{"compound": "Al3La3Si", "space_group": "Imm2", "method": "r2SCAN", "elastic tensor component C11 [GPa]": 120, "elastic tensor component C12 [GPa]": 31.1, "elastic tensor component C13 [GPa]": 25.2, "elastic tensor component C22 [GPa]": 80.3, "elastic tensor component C23 [GPa]": 36.8, "elastic tensor component C33 [GPa]": 123}
{"compound": "Cl4K2Sr", "space_group": "Pbam", "method": "HSE06", "computed bandgap energy [eV]": 6.54}
{"compound": "CdCl6InNa", "space_group": "P-31c", "method": "r2SCAN+rVV10 shifted to the HSE06 gap", "refractive index in the long-wavelength limit": 1.78, "high-frequency dielectric constant": 3.16, "RI at 589 nm": 1.81, "birefringence Δn at long wavelengths": 0.017, "589 nm birefringence": 0.018, "reciprocal dispersive power": 37}
{"compound": "Rb2WF7", "space_group": "C2/c", "method": "HSE06", "computed bandgap energy [eV]": 2.16}
{"compound": "GeNi2Y", "space_group": "Pnma", "method": "r2SCAN", "electric field gradient Vzz at Ge [×10²¹ V/m²]": 4.33, "EFG asymmetry parameter η at the Ge site": 0.81, "modulus of the germanium nuclear quadrupole coupling e²Qq/h [MHz]": 20.5, "highest nuclear quadrupole resonance frequency of germanium [MHz]": 3.23}
{"compound": "Cu2Mo3O12Yb", "space_group": "P21/m", "method": "HSE06", "computed Eg^dir [eV]": 0.57}
{"compound": "C8H8CaO8", "space_group": "P-1", "method": "r2SCAN+rVV10", "electron occupation of the 1s subshell per hydrogen atom": 0.4, "occupied H 1s band center relative to the valence band maximum [eV]": -7.34, "electron occupation of the 2p subshell per carbon atom": 2.4, "occupied C 2p band center relative to the valence band maximum [eV]": -5.45, "electron occupation of the 2p subshell per oxygen atom": 4.8, "occupied O 2p band center relative to the valence band maximum [eV]": -4.35}
{"compound": "cobalt monosulfide", "space_group": "P4/nmm", "method": "r2SCAN+rVV10", "electronic density of states at the Fermi level N(EF) [per eV per atom]": 0.53}